| Formula | Symmetry | Case | Functional | Remark | Result | experiment |
|---|---|---|---|---|---|---|
| wurtzite gallium monophosphide | P63mc | temperature: 300 | Boltzmann equation in the hybrid HSE06 | - | orientationally averaged κph at T = 300 K from the BTE with HSE06 force constants 113.93 W m-1 K-1; HSE06-BTE phonon thermal conductivity at 300 K, minimised over all directions 109.28 W m-1 K-1; lattice thermal conductivity anisotropy ratio κ_max/κ_min at 300 K (BTE, HSE06) 1.06; mean ratio of phonon linewidth to phonon frequency at 300 K from the Boltzmann equation with HSE06 force constants 0.50 %; off-diagonal fraction κOD/κL at 300 K from phonon Boltzmann transport at the HSE06 level 0.00 % | GaP (cubic, F-43m): thermal conductivity 0.77 W/(cm K), or 77 W/(m K) (300 K) |
| Hf2Ge | I4/mcm | - | r2SCAN meta-GGA | - | color coordinate difference a* − b* 0.2 | - |
| HfSc8N6 | R-3 | - | r2SCAN meta-GGA | - | incompressibility 135 GPa | - |
| In3IrSc4 | P4/mmm | - | r2SCAN+rVV10 | - | atomic volume 20.7 Å3/atom | - |
| NaMgVO4 | Pnma | - | r2SCAN+U | - | incompressibility 90 GPa | - |
| 10H-ZnS | P63mc | - | Boltzmann equation in r2SCAN | - | r2SCAN Boltzmann-transport lattice thermal conductivity anisotropy (highest/lowest direction) at 300 K 1.34; worst-direction phonon thermal conductivity kph at 300 K (Boltzmann transport, r2SCAN) 22.71 W m-1 K-1; average frequency-normalised phonon broadening at 300 K at the r2SCAN level 1.8 %; average lattice thermal conductivity at 300 K from the Boltzmann transport equation with r2SCAN 27.89 W m-1 K-1 | ZnS (phase not stated): thermal conductivity 27.2 W/(m K) (293 K) |
| In2Sr3P4 | Pnnm | - | derived from AMSET without the carriers' screening of phonons (r2SCAN's bands fitted to HSE06's, with spin-orbit coupling), and from the phonons' Boltzmann equation (r2SCAN+rVV10) | - | peak p-type ZT at 600 K with the lattice thermal conductivity scaled from 300 K 0.212 | - |
| Bi2PbTl5 | Pbam | - | Meep, on r2SCAN | - | wire-grid PER at 248 nm 17.0 dB; transmission of the wire grid at 248 nm 49 % | - |
| KC2O2N5 | P21/c | (10-3)-oriented surface | r2SCAN meta-GGA | - | specific surface energy 0.08 J/m2 | - |
| InGeO3 | P-31m | - | HSE06 hybrid DFT | - | calculated min. direct gap 3.34 eV; calculated band gap including spin-orbit coupling 3.32 eV | - |
| orthorhombic zinc tin nitride | Pna21 | - | AMSET without the carriers' screening of phonons (r2SCAN's bands fitted to HSE06's, with spin-orbit coupling) | - | relative contribution of polar optical phonons to hole scattering in the pure crystal at 600 K 90 %; AMSET p-type PF_best/PF_worst at 600 K and the optimal doping for the best axis 1.2; (S²σ)_max for hole doping along the highest-PF axis (AMSET, T = 600 K) 19.5 μW/(cm K²); AMSET-predicted p-type electrical conductivity at a carrier density of 10¹⁹ cm⁻³ and T = 600 K 14 S/cm; AMSET-calculated mobility at 600 K for a hole concentration of 10¹⁹ cm⁻³ 9 cm²/Vs | - |
| spinel manganese(II) chromite | - | - | r2SCAN+U | without scattering by spins | BTE-calculated LTC along the a axis at 300 K using r2SCAN+U 36.01 W m-1 K-1; lattice contribution to the thermal conductivity along b at 300 K (Peierls–Boltzmann equation, r2SCAN with a Hubbard U correction) 36.01 W m-1 K-1; κph ∥ c (300 K, BTE, r2SCAN with Hubbard U) 36.01 W m-1 K-1; largest principal value of the r2SCAN+U BTE lattice thermal conductivity tensor at 300 K 36.01 W m-1 K-1; κl,avg (300 K, isotopically pure, BTE, r²SCAN+U) 36.28 W m-1 K-1 | - |
| chalcopyrite BeSiP2 | - | (102)-oriented surface | r2SCAN+rVV10 | - | specific surface energy 1.42 J/m2 | - |
| Ruddlesden–Popper Al2Nd2SrO7 | - | - | the Bethe-Salpeter equation (on r2SCAN's bands) | - | Eb^BSE (lowest singlet exciton) 0.410 eV; exciton singlet–triplet splitting 16.0 meV; energy spacing from the lowest singlet exciton (S1) to the first nondark one 0.000 meV | - |
| Mo5Cu4O17 | P-1 | - | r2SCAN+U, of the electrons alone, at long wavelengths | - | birefringence Δn 0.224; optical refractive index 2.582 | - |
| Hf2ScSb | Cmcm | - | HSE06, intrinsic part, bands filled at 300 K | - | spin Hall conductivity (HSE06) -78 ħ/e S/cm; unconventional spin Hall conductivity (HSE06, spin polarisation along the spin flow) 105 ħ/e S/cm | - |